Simulation summary

A P atom (bonded to 4 In at 2.58 to 2.67 Å; 1.8 Å into the InP from the interface) in a stack of HfO2 on In-terminated InP(001) was studied in HSE (remark: one small model of the interface), where its IAO partial charge on P in the ground state equals -0.38 e.